First-principles data

RuMn3 (Pm-3m) | PBEsol (remark: doubtful) | density of states within about 0.2 eV of the Fermi level: 1.536 states/eV per atom | mean Fermi velocity: 3.410 10⁵ m/s | shear modulus (Hill average): 162.2 GPa | Young's modulus (Hill average): 415.0 GPa | elastic constant C11: 464.5 GPa | elastic constant C12: 238.5 GPa
SnMgLi2Te4 (P2/m) | LDA | density of states within about 0.2 eV of the Fermi level: 0.498 states/eV per atom
Pt3Se4Te2 (P-3m1) | vdW-DF2 | density of states within about 0.2 eV of the Fermi level: 0.301 states/eV per atom
EuB2 (I4/mmm) | r2SCAN (remark: not the ground state) | density of states within about 0.2 eV of the Fermi level: 0.945 states/eV per atom | mean Fermi velocity: 3.161 10⁵ m/s | spin polarisation near the Fermi level: 42.87 % | elastic constant C11: 101.8 GPa | elastic constant C12: 43.30 GPa | elastic constant C13: -3.82 GPa
BAl4N2As3 (I-4m2) | WC | density of states within about 0.2 eV of the Fermi level: 0.171 states/eV per atom
Mg3VRh4 (P4/mmm) | r2SCAN+rVV10 | density of states within about 0.2 eV of the Fermi level: 0.294 states/eV per atom
GaIn3 (Pm-3m), lattice fixed to that of Mg3Ga | HSE06 | density of states within about 0.2 eV of the Fermi level: 0.348 states/eV per atom | mean Fermi velocity: 15.39 10⁵ m/s
Co6MoTi (P4/mmm) | LDA | density of states within about 0.2 eV of the Fermi level: 0.972 states/eV per atom
SnNi4Lu (F-43m) | HSE06 | density of states within about 0.2 eV of the Fermi level: 0.487 states/eV per atom
Mo2Ti3 (R-3m) | HISS | density of states within about 0.2 eV of the Fermi level: 0.579 states/eV per atom
AuNbTiMn (P4mm) | HSE06 | density of states within about 0.2 eV of the Fermi level: 0.541 states/eV per atom | spin polarisation near the Fermi level: -18.75 % | largest spin moment on one atom: 4.115 μB
AgNi4Zr (F-43m), +2.4% equibiaxial strain in (001), other strain components zero | LDA | density of states within about 0.2 eV of the Fermi level: 0.738 states/eV per atom | energy relative to the unstrained cell: 22.70 meV/atom | mean in-plane stress, positive in tension: 11.46 GPa
CuYP (P-62m) | MS-PBEl | density of states within about 0.2 eV of the Fermi level: 0.792 states/eV per atom
Pb5Si3 (Cm) | PBEsol | density of states within about 0.2 eV of the Fermi level: 0.172 states/eV per atom
Sc3O (P63/mcm) | MS-B86bl (remark: doubtful: the average over energy may be far from the value at the Fermi level itself, and can even change the other way) | density of states within about 0.2 eV of the Fermi level: 0.928 states/eV per atom
AlPt2TiCa (I-4m2) | SCAN | density of states within about 0.2 eV of the Fermi level: 0.790 states/eV per atom
SnHgSe (Cmme), biaxially strained by -2% in the (001) plane | rVV10 | density of states within about 0.2 eV of the Fermi level: 0.126 states/eV per atom | energy relative to the unstrained cell: 7.637 meV/atom | mean in-plane stress, positive in tension: -2.286 GPa
IrScLa (P4/nmm) | rSCAN | density of states within about 0.2 eV of the Fermi level: 1.099 states/eV per atom
VTiGe (P-62m) | PBEsol+SOC | density of states within about 0.2 eV of the Fermi level: 1.022 states/eV per atom | largest spin moment on one atom: 0.676 μB | largest orbital moment on one atom, in size: 0.042 μB
anti-ThCr2Si2-type Er2BiO2 (I4/mmm) | HSE06 | density of states within about 0.2 eV of the Fermi level: 0.097 states/eV per atom | spin polarisation near the Fermi level: 0.47 % | largest spin moment on one atom: 2.966 μB
RhNb (P4/mmm), +3.6% shear, axes [100] and [001] | SCAN+rVV10 | density of states within about 0.2 eV of the Fermi level: 0.763 states/eV per atom | mean Fermi velocity: 6.402 10⁵ m/s | energy relative to the unstrained cell: 7.463 meV/atom | shear stress: 4.270 GPa
AlAgPdHf (F-43m), at a pressure of 20 GPa | HISS+SOC | density of states within about 0.2 eV of the Fermi level: 0.254 states/eV per atom | mean Fermi velocity: 6.839 10⁵ m/s
IrCu2Al (P2/m) | HSEsol | density of states within about 0.2 eV of the Fermi level: 0.270 states/eV per atom | mean Fermi velocity: 7.946 10⁵ m/s
WC-type niobium(III) nitride (P-6m2), +1.5% shear, axes [11-20] and [1-100] | PBEsol | density of states within about 0.2 eV of the Fermi level: 0.123 states/eV per atom | resistivity times mean free path, ρλ (mean over directions): 57.95 10⁻¹⁶ Ω m² | energy relative to the unstrained cell: 1.418 meV/atom | shear stress: 2.851 GPa
CuRh2Hf (P4/mmm) | r2SCAN | density of states within about 0.2 eV of the Fermi level: 0.835 states/eV per atom | mean Fermi velocity: 3.053 10⁵ m/s | Drude plasma energy (mean over directions): 4.290 eV | Drude plasma energy (in the basal plane): 4.537 eV | Drude plasma energy (along c): 3.749 eV | resistivity times mean free path, ρλ (mean over directions): 11.10 10⁻¹⁶ Ω m²
GaAlAsBi (P3m1), lattice fixed to that of GaAlAsSb | LDA | density of states within about 0.2 eV of the Fermi level: 0.045 states/eV per atom
WTi4 (I4/m) | r2SCAN+rVV10 | density of states within about 0.2 eV of the Fermi level: 1.515 states/eV per atom
YLaSbTe (R3m) | PBEsol | density of states within about 0.2 eV of the Fermi level: 0.421 states/eV per atom | mean Fermi velocity: 6.244 10⁵ m/s | shear modulus (Hill average): 33.04 GPa | Young's modulus (Hill average): 84.32 GPa | elastic constant C11: 105.9 GPa | elastic constant C12: 32.47 GPa
ZrCuP2 (P4/nmm) | r2SCAN (remark: doubtful: the average over energy may be far from the value at the Fermi level itself, and can even change the other way) | density of states within about 0.2 eV of the Fermi level: 0.310 states/eV per atom
NiPtIr2 (I-4m2), biaxially strained by +0.75% in the (001) plane | WC | density of states within about 0.2 eV of the Fermi level: 1.194 states/eV per atom | mean Fermi velocity: 3.339 10⁵ m/s
In4CuAu (I422) | SCAN+rVV10 | density of states within about 0.2 eV of the Fermi level: 0.342 states/eV per atom
LaSr2Ba (P4/mmm) | MS1 | density of states within about 0.2 eV of the Fermi level: 1.378 states/eV per atom | mean Fermi velocity: 1.847 10⁵ m/s